1. threefold-coordinated oxygen vacancy adjacent to Ti and Sr in HfO2 at Δμ(O) = −4.5 eV: HSE06 (remark: Fermi level 2 eV below the conduction edge) formation energy 2.20 eV
2. B2 TiCo: r2SCAN net magnetic moment 0.45 μB per atom
3. NV⁻ in diamond at (+0.8, +2, 0)% strain: VASP (PBE) zero-field splitting D 2746 MHz, dipolar coupling b of ¹³C at C1 26.3 MHz
4. D03 LaMg3, (110) facet: r2SCAN+rVV10 work function 3.65 eV
5. CsCl-type LaIn [Pm-3m]: r2SCAN formation energy -0.64 eV per atom
6. BaBr2·H2O [P21/m, #11]: r2SCAN electronic permittivity by r2SCAN 3.07
7. Li3 Sb1 Se4 [P-43m, #215]: r2SCAN+rVV10 volume 30.5 Å³ per atom
8. SrIF [P4/nmm]: r2SCAN volume 27.7 Å³ per atom
9. GaSb containing 10^19.9 Zn atoms/cm³, grown at 500 °C and anion richness 0.55 (0 = anion-poor, 1 = anion-rich): VASP (PBEsol) log10 of the holes per cm³ 19.90, log10 of the compensating charge per cm³ 13.74, log10 of the solubility per cm³ 20.57, supersaturation -0.391 eV
10. LaAu [Pm-3m]: PBE density 10.27 g/cm³, cohesive energy 4.42 eV/atom, states at Fermi level 0.90 per eV per atom
11. Si: the Si(001) surface with 2 F added, structure 4ecd0e: r2SCAN energy from the start -0.28 eV
12. hP16-WB3 [P63/mmc, #194]: r2SCAN volume 9.2 Å³ per atom
13. KTh4As5 [R-3m]: r2SCAN formation energy -1.44 eV per atom
14. Ir3 Ni1 [Pm-3m, #221]: r2SCAN volume 13.5 Å³ per atom
15. O2 P2 Th2 Zn1 [P-4m2, #115]: r2SCAN+rVV10 volume 17.9 Å³ per atom
16. As4 Cs1 La1 Rh4 [P4/mmm, #123]: r2SCAN+rVV10 formation energy -0.84 eV per atom
17. Ba1 Ca1 H6 Li2 [Cm, #8]: HSE06 theoretical least direct gap 3.08 eV
18. L12 ThRh3: PBE density 12.78 g/cm³, energy above competing phases -62 meV/atom, cohesive energy 6.57 eV/atom, states at Fermi level 0.85 per eV per atom
19. Al2 Be1 Te4 [I-42m, #121], (103) facet: HSE06, with the vacuum from r2SCAN+rVV10 ionisation energy by HSE06 6.02 eV, electron affinity by HSE06 at the most stable face 4.16 eV
20. 48 nm of Si with 7×10²⁰ cm⁻³ P on 4×10¹⁸ cm⁻³ In, after 0.001 s at 1250 °C: VASP (LDA) drive-in 5.44 nm, sheet resistance 97.2 Ω/sq, slope at the junction 0.906 nm/decade, active dopant at the surface 43.1 10¹⁹ cm⁻³
21. O1 Te1 U1 [P4/nmm, #129]: r2SCAN largest atomic moment 1.79 μB, magnetisation 0.38 T, size of the spin polarisation at Fermi level 65 % [lab value: ordered moment 2 μB (PbFCl type, for U)]
22. Ir1 Mn1 Si1 Ti1 [F-43m, #216]: r2SCAN theoretical band gap 0.50 eV
23. MgO: MgO with 4 H added and 1 Mg removed, in charge state +2, structure f73ce2: r2SCAN energy from the start -2.00 eV
24. La1 Ni4 Th1 [P4/nmm, #129]: r2SCAN density 9.31 g/cm³, energy above competing phases 30 meV/atom, cohesive energy 5.06 eV/atom, states at Fermi level 0.41 per eV per atom